Calculated properties

1. third transition state in the aqueous cleavage of the Si-Si bond of SiF3-SiF3 (a cluster model of silicon) by F⁻, 3 further explicit waters, etchant at 1 mol/L, associative path; at this point: Si-Si breaks: B3LYP-D4/C-PCM Si-Si distance (bond to the leaving group) 3.668 Å, magnitude of the imaginary frequency 48 cm-1
2. clean AlAs(110) slab, reaction Si2H6(g) → SiH3* + SiH3* (dissociative adsorption; SiH3 goes to the Al atom and SiH3 to the As atom) at two bonded surface atoms (bare Al and bare As), slab area 1.36 nm² per cell: r2SCAN+rVV10 (remark: charges from the smooth valence density) total Bader charge of the atoms that came from the gas (at the transition state) -0.25 e, total Bader charge of the atoms that came from the gas (with the products adsorbed) -0.16 e
3. Ir(111) covered by a quarter monolayer of fcc-hollow O in a (2×2) structure, band of the skeletal bend at CH bonded to two C and Ru (mixed with the antisymmetric Ru-C stretch of CH bonded to two C and Ru; skeletal bend at C bonded to two C, Ir and Ru; the lower in wavenumber of 2 such; 4 modes per cell) at the reacting site after the step RuCp2 → C10H9Ru* + H* (RuCp2 dissociates at a C-H bond of a ring), supercell cross-section 1.0 nm²: r2SCAN+rVV10 (remark: such values missed their lab check in r2SCAN+rVV10; the product may have lower forms) harmonic wavenumber of the band's lowest mode 570 cm-1, harmonic wavenumber of the band's highest mode 615 cm-1
4. reaction Co(tmeda)Cl* → CoCl* + tmeda* on Co/Si-terminated CoSi(100) precovered with 15.4 Si per nm², 1.56 nm² cell, tmeda: tetramethylethylenediamine: RPBE//rev-vdW-DF2 (remark: the saddle has no imaginary mode on a rigid slab; the surface itself rearranges; the layer is metastable; a lower path, on which other bonds change too, may exist; the clean surface was searched harder than the layer; DFT didn't follow the whole path; the saddle is mainly another motion than the bond's breaking; it binds differently on the clean surface; the clean surface's cell may differ in width) energy of the transition state less that on the clean surface, both relative to the gas 0.32 eV
5. reaction SiH3CH3* → CH3* + SiH3* on Ru/Si-terminated CsCl-type RuSi(110) precovered with 7.2 Cl per nm², cell cross-section 0.97 nm^2: RPBE//rev-vdW-DF2 (remark: the barrier may be too high, as the path starts above the reactants' lowest state; the surface itself rearranges; the layer rearranges into a higher form than its reference, and a lower one may exist) energy of the transition state relative to the gas-phase reactant 2.01 eV, energy of the transition state less that on the clean surface, both relative to the gas 1.40 eV
6. SiO$_{2}$/4H-SiC(11$\bar{2}$0) structure after nitridation, O atom (bonded to 1 C at 1.41 Å and 1 Si at 1.64 Å with an angle of 133°; bonded to the added C; 0.3 Å into the amorphous SiO2 from the interface) at C on Si's site (charge 0; 0.9 Å into the 4H-SiC from the interface) in a stack: PBEsol ΔSCF on HSE06 geometries (remark: atoms' shifts narrowly missed their lab check; one small model of the interface) core-level O 1s binding-energy shift (relative to the same atom without the defect) 0.21 eV, initial-state part of the O 1s shift (relative to the same atom without the defect) 0.41 eV, final-state (screening) part of the O 1s shift (relative to the same atom without the defect) -0.20 eV
7. ZnO (zinc monoxide), S incorporated on the O sublattice neighboring the O vacancy, net magnetization 1 μB (q = +1), 0 μB (q = 0): DD-r2SCAN (remark: one charge is never the lowest (negative U)) transition level above valence band (+1/0) 1.94 eV, transition level below conduction band (+1/0) 1.41 eV
8. amorphous InGaZnO4 with 6.9 OH per nm², band of the Ga-O stretch of OH bonded to Ga (one mode per cell) at the reacting site after the step O-H* + Si(OEt)4 → O-Si(OEt)3* + EtOH, 1.2 nm² cell: DFT-PBEsol (remark: not checked against measurements; one small patch, and a learned potential made the glass; the product may have lower forms) infrared intensity (per cell, field normal to the surface) 17 km/mol
9. AlN (aluminium nitride), Sc incorporated on the Al sublattice neighboring Y incorporated on the Al sublattice, charge -1, spin 1/2, about C1 symmetry, nucleus: Y with 5 N at 2.15 to 3.00 Å, part of the defect, 3.05 Å from the atom with the most spin: DFT-HSE06 (remark: hardly checked against measurements for such a metal; the isotropic part lacks core polarization) principal ⁸⁹Y hyperfine value (smallest in size) -25.2 MHz, principal ⁸⁹Y hyperfine value (middle in size) -27.6 MHz, principal ⁸⁹Y hyperfine value (largest in size) -58.8 MHz
10. isolated slab with 6 metal-atom layers built from bulk P42/nmc HfO$_{2}$ in the (101) orientation, (hkl) on the 3.6 × 3.6 × 5.2 Å cell, 2 H$_{2}$O taken up per face, 2 Y replacing Hf plus 1 O vacancy per 45 Å² in-plane cell, dopants in the mid-film layers: r2SCAN on r2SCAN+rVV10 geometries (remark: not checked against measurements; the doped film is only metastable) solution energy (taking up bixbyite Y2O3 and giving off monoclinic HfO2) -0.372 eV per Y
11. SiH$_{3}$CH$_{3}$ on Si-terminated tetragonal MoSi$_{2}$(112) with 4.0 N(CH$_{3}$)$_{2}$ nm⁻² preadsorbed, cell cross-section 1.24 nm^2: rev-vdW-DF2 net Bader charge on the adsorbate 0.00 e, work function change on adsorption -0.08 eV, highest harmonic wavenumber of the adsorbate 3026 cm-1
12. O$_{2}$* → 2 O* on Me-amd-precovered Rh(111) (2.5 Me-amd nm⁻²), 1.57 nm² cell, Me-amd: N,N'-dimethylacetamidinate: r2SCAN+rVV10//rev-vdW-DF2 (remark: the same calculation in rev-vdW-DF2 missed its lab check on clean surfaces' barriers; the slab's lower magnetic state isn't used) activation barrier from the adsorbed reactant 0.13 eV, reverse activation barrier from the separately adsorbed products 2.83 eV
13. Si(100)-(2×1):H with one H per dimer atom, etch step (*Si)2SiBr2 → the surface without it + SiBr2(g) (SiBr2 leaving; once the site has reacted with 1 HBr), supercell cross-section 1.18 nm²: r2SCAN+rVV10 (remark: the saddle covers only part of the step; so low a frequency is only rough) lower bound on the transition state's imaginary frequency 124 cm-1
14. the aqueous oxidation of the Si-Si bond of SiH2(OH)-SiH3 (a cluster model of silicon) by H2SO5, 3 further explicit waters, etchant at 1 mol/L, its parts already together, multistep oxidation: ωB97M-V/SMD//B3LYP-D4 (remark: this method missed its lab check) Gibbs energy of the reactant complex relative to the separated reactants (25 °C) 17.9 kJ/mol, Gibbs energy of the first transition state relative to the separated reactants (Si-O forms and H transfer, 25 °C) 64.0 kJ/mol, Gibbs energy of the intermediate relative to the separated reactants (adduct, 25 °C) 45.2 kJ/mol, Gibbs energy of the second transition state relative to the separated reactants (Si-O forms, Si-Si breaks, O-O breaks and 2 H transfers, 25 °C) 86.8 kJ/mol, Gibbs energy of the product complex relative to the separated reactants (25 °C) -522.4 kJ/mol
15. gaseous SI2, name: sulfur diiodide: binary-encounter-Bethe (BEB) theory on G0W0 levels//ωB97X-D3(BJ) (remark: not checked against measurements) total electron-impact ionization cross section at 70 eV 14.7 Å², total electron-impact ionization cross section at 100 eV 13.4 Å², total electron-impact ionization cross section at 200 eV 9.65 Å², total electron-impact ionization cross section at 500 eV 5.26 Å², total electron-impact ionization cross section at 1000 eV 3.09 Å²
16. Ga-Zn-O in the amorphous phase (Ga:Zn at. ratio 2:1), H atom (neighbours Ga at 1.69 Å (which has 4 O), Zn at 2.02 Å (3 O), Ga at 2.10 Å (4 O); nearest O at 2.43 and 2.45 Å) at an O vacancy with one H 2.0 Å away (charge -1; as H on metal; the missing O was bonded to 2 Ga and 2 Zn; the metals nearest to the vacant site are Ga at 1.5 Å, Zn at 1.6 Å, Ga at 2.0 Å, Zn at 2.7 Å and Zn at 2.8 Å): DFT-r2SCAN (remark: such values missed their lab check, which had only other elements; a learned potential made the glass; metals trap two of the electrons) quadrupole coupling C_Q of ²H 0.038 MHz, field-gradient asymmetry η 0.36
17. Al1 N1 Ti2 in #194, Ca incorporated on the Ti sublattice: PBEsol on r2SCAN geometries (remark: not checked against measurements) solution energy (against bulk Ca and bulk Ti) 2.63 eV
18. CH$_{3}$C(CH$_{2}$)CH$_{2}$* dissociating to CH$_{3}$C(CH)CH$_{2}$* + H* on Al/Cu-terminated θ-CuAl$_{2}$(101): r2SCAN+rVV10//rev-vdW-DF2 (remark: the same calculation in rev-vdW-DF2 missed its lab check; the surface itself rearranges) activation barrier from the adsorbed reactant 1.08 eV
19. a Si dangling bond (backed by two Si and one O) near the interface of HfO2 on Si(001), 0.6 Å into the Si from interface 2, the lower (001) face of Si against HfO2, total charge 0, reaction: Si-H → bare Si + H on a nearby anion: HSE06 + transition-state theory with a kT/h prefactor (remark: one path at one site in one model; this method missed its lab check) log10 of the zero-point-corrected forward rate per second (at 125 °C) -6.1, log10 of the zero-point-corrected forward rate per second (at 400 °C) 1.9
20. bixbyite yttrium(III) oxide, O self-interstitial, charge +2, C1 symmetry, local vibrational mode: the highest of 2: DFT-r2SCAN (remark: its lab check passed, but had no case like this) isotope shift of the harmonic wavenumber (¹⁸O in place of ¹⁶O at the defect's O) -26.4 cm-1
21. Ga-Zn-O in the amorphous phase (Ga:Zn at. ratio 1:5), O atom (neighbours Ga at 1.95 Å (which has 4 O), Zn at 1.95 Å (4 O), Zn at 1.96 Å (4 O), Zn at 2.02 Å (4 O)), melt-quench model no. 3, without defects, 1 eV smearing, energy calibration from the experimental ZnO peak position: r2SCAN with half a core hole (remark: such values missed their lab check; a learned potential made the glass) onset of the O K-edge absorption (where the cross-section reaches 0.25 Mb) 532.44 eV, centroid of the O K-edge absorption (over 528 to 548 eV) 539.12 eV, peak energy of the O K-edge absorption (1st of 2 peaks) 535.4 eV, peak energy of the O K-edge absorption (2nd of 2 peaks) 538.1 eV
22. gas-phase reaction InMeCl2 → InMeCl + Cl: a collision-limit estimate on PBE0-D3(BJ) (remark: not checked against measurements) log10 of an upper bound on the high-pressure rate constant in s⁻¹ (200 °C) -25.0, log10 of an upper bound on the high-pressure rate constant in s⁻¹ (300 °C) -17.7, log10 of an upper bound on the high-pressure rate constant in s⁻¹ (400 °C) -12.5
23. Ge(100)-(2×1) with each dimer capped by two H, one per atom, plus 12.5 adsorbed O per nm², 1.28 nm^2 surface supercell: HSE06//r2SCAN+rVV10 (remark: a rebuilt layer, which a real surface needn't reach; r2SCAN+rVV10 missed its lab check on level shifts) highest occupied level of the slab's upper half (relative to vacuum) -6.85 eV, lowest unoccupied level of the slab's upper half (relative to vacuum) -5.20 eV
24. ferroelectric orthorhombic hafnium dioxide, Sr incorporated on the Hf sublattice neighboring Sr incorporated on the Hf sublattice, Q = 0, S = 1, ~C1: DFT-HSE06 (remark: the electron may be partly the host's own) net spin on all the Hf atoms -0.05 electrons, net spin on all the O atoms 2.02 electrons, net spin on all the Sr atoms 0.03 electrons